* HgAlGaSe2 [C2/m]: AM05 (remark: doubtful: it includes the strain energy of another functional's geometry) energy of mixing from HgGa2Se2 and HgAl2Se2 in the C2/m structure -12.29 meV/atom